GaAs, phosphorus substitutional on gallium, charge +1, spin 1/2, about C3v symmetry, nucleus: As with 1 P at 2.42 Å and 3 Ga at 2.50 Å, 3.96 Å from the atom with the most spin
functional: DD-PBE0 on HSE06 geometries
quadrupole coupling eQVzz/h of ⁷⁵As: 147 MHz
net spin on the atom (in its Voronoi cell): 0.081 electrons